Computed values

formula; space group; theory; result
Y2Au4Al3; Cmce; r2SCAN; "mean Bader basin volume (Y) 15.4 Å³; mean Bader basin volume (Au) 28.9 Å³; mean Bader basin volume (Al) 8.7 Å³"
Ca1 Sc1 Zn2; #123; r2SCAN; "mean Bader basin volume (Ca) 15.1 Å³; mean Bader basin volume (Sc) 12.7 Å³; mean Bader basin volume (Zn) 28.3 Å³"
Ho3 Li4 S8 Tm1; #166; r2SCAN; "mean Bader basin volume (Li) 3.9 Å³; mean Bader basin volume (Ho) 14.8 Å³; mean Bader basin volume (Tm) 14.1 Å³; mean Bader basin volume (S) 30.8 Å³"
Rh1 Y2 Zn6; #164; r2SCAN; "mean Bader basin volume (Y) 15.9 Å³; mean Bader basin volume (Rh) 22.7 Å³; mean Bader basin volume (Zn) 17.0 Å³"
Co1 Cu14 Ga1; #38; r2SCAN; "mean Bader basin volume (Co) 11.7 Å³; mean Bader basin volume (Cu) 11.5 Å³; mean Bader basin volume (Ga) 12.3 Å³"
Ga1 Se1 Y2; #63; r2SCAN; "mean Bader basin volume (Y) 17.1 Å³; mean Bader basin volume (Ga) 29.2 Å³; mean Bader basin volume (Se) 32.2 Å³"
MoSi2-type Ti2Zn; I4/mmm; r2SCAN; "mean Bader basin volume (Ti) 13.6 Å³; mean Bader basin volume (Zn) 19.5 Å³"
F7 K3 Mo1; #8; r2SCAN+U; "mean Bader basin volume (K) 19.5 Å³; mean Bader basin volume (Mo) 10.7 Å³; mean Bader basin volume (F) 15.7 Å³"
Cl2 O5 Sb4; #14; r2SCAN+rVV10; "mean Bader basin volume (Sb) 20.1 Å³; mean Bader basin volume (O) 14.6 Å³; mean Bader basin volume (Cl) 29.8 Å³"
CsBeH3; C2/m; r2SCAN; "mean Bader basin volume (Cs) 38.2 Å³; mean Bader basin volume (Be) 2.2 Å³; mean Bader basin volume (H) 14.8 Å³"
Fe1 Ge1 La1 Si1; #11; r2SCAN; "mean Bader basin volume (La) 21.6 Å³; mean Bader basin volume (Fe) 14.1 Å³; mean Bader basin volume (Ge) 23.8 Å³; mean Bader basin volume (Si) 16.8 Å³"
germanium(II) fluoride; #62; r2SCAN+rVV10; "mean Bader basin volume (Ge) 17.4 Å³; mean Bader basin volume (F) 14.4 Å³"